Calculated properties

1. Cu(111) in contact with Ti-terminated Ti₃AlC₂(0001): r2SCAN+rVV10 interfacial cleavage energy 4.20 J/m^2, work of adhesion (limited to the metal's work of cohesion) 3.71 J/m^2, θc 0 deg, interfacial separation 2.30 Å
2. Ni₃Si/3C-SiC(110) interface: r2SCAN with HSE06 band edges (remark: this method failed its lab check) electron Schottky barrier 0.70 eV, hole Schottky barrier 1.52 eV
3. fluorite-type PtIn₂(110)/TiO₂(110) (P4₂/mnm) stack: r2SCAN+rVV10 (remark: this method failed a lab check: work of separation) work of separation (WoS) 0.92 J/m^2
4. Ru(0001) in contact with MgCO₃(10−14): r2SCAN+rVV10 with HSE06 band edges electron Schottky barrier 2.82 eV